1. GaCd₂CuTe₄ (space group I4̄2m), In-for-Cd substitution, sublattice concentration 1/8: r²SCAN substitution energy 0.9 eV
2. In₃MgCa₄ (space group R3̄m), Ag-for-Mg substitution, sublattice concentration 1/4: r²SCAN substitution energy -0.2 eV
3. Co₃Mn₄ (space group R3̄), Cd-for-Mn substitution (next to 6 Co and 2 Mn), sublattice concentration 1/16: PBEsol (remark: doubtful) substitution energy 1.0 eV
4. InPd₃ (space group Pm3̄m), Nb-for-In substitution, sublattice concentration 1/8: optB88-vdW (remark: doubtful: it includes the strain energy of another functional's geometry) substitution energy -0.9 eV
5. Cu3Au-type Ir₃Nb, Cd-for-Ir substitution, sublattice concentration 1/24: r2SCAN+SOC (remark: doubtful: it includes the strain energy of another functional's geometry) substitution energy 2.1 eV
6. RbCl (space group R3m), Sr-for-Rb substitution (site 1 of 2), sublattice concentration 1/14: PBEsol (remark: doubtful) substitution energy 0.7 eV
7. NbCu₃S₂Te₂ (space group Cmm2), Bi-for-Te substitution, sublattice concentration 1/8: SG4 substitution energy 1.7 eV
8. RuMoVTa (space group P4mm), Ti-for-Mo substitution, sublattice concentration 1/8: r²SCAN substitution energy 0.3 eV